Calculations on the (010) surface of Ta2SnO6 in C2/m (7.7 Å thick film) with PBEsol yield an ionisation energy of 5.65 eV.

With PBEsol, we obtain for a technetium substitutional on manganese in a sheet of Mn2NiO8 (1 out of 6) (remark: doubtful) an ionisation energy of 7.59 eV.